DFT results

Hf2Zr2Se4Te3S, atomically thin sheet, +2% uniaxial strain along a shortest lattice vector | DFT-PBEsol | in-plane transverse strain -0.476 %
LiTaSe3 (R-3c) | DFT-PBEsol | ΔEf -0.71 eV per atom